{"compound": "MgO", "method": "CAM-B3LYP", "computed band gap [eV]": 9.98, "measured": "band gap 7.8 eV (magnesia)"}
{"compound": "PbGe2Br6", "space_group": "C2/m", "method": "rVV10", "remark": "doubtful", "reciprocal of the direction-averaged inverse hole effective mass [mₑ]": 1.169}
{"compound": "Ta2HfSi6", "space_group": "C222", "method": "PBEsol", "Debye characteristic temperature from elastic data [K]": 537.6}
{"compound": "Te4Sb3AsI4", "space_group": "Cm, #8", "method": "r2SCAN+D3(BJ)", "formation energy [eV atom⁻¹]": -0.34}